Within DFT-r2SCAN, monoclinic SbTe5 (space group P2/m, no. 10) is found to have a mean screening shift of Te 3d5/2 of -0.10 eV.
orthorhombic ZnBe2Te3 (space group Imm2, no. 44) was studied in DFT-r2SCAN, where its energy of formation equals -0.49 eV/atom.
Within r2SCAN+U, trigonal AgCuRh2O4 (space group P-3m1, no. 164) is found to have a density of 7.77 g/cm³ and an energy above competing phases of 64 meV/atom.
Within r2SCAN+U, tetragonal Nb2MoO3 (space group P4/mmm, no. 123) is found to have a volume of 12.4 Å³/atom.